Simulation summary

| Crystal | Space group | System | Method | Remark | Result |
|---|---|---|---|---|---|
| Ca2Pt7CuP3 | I-4m2 | neutral Ca vacancy, 26-atom cell | HSE06 | - | mean density of states in a window of roughly ±0.4 eV centred on E_F 0.353 states/eV per atom |
| Na3FeSiCO7 | P21/m | - | HISS | not the ground state | maximum local spin moment 4.189 μB |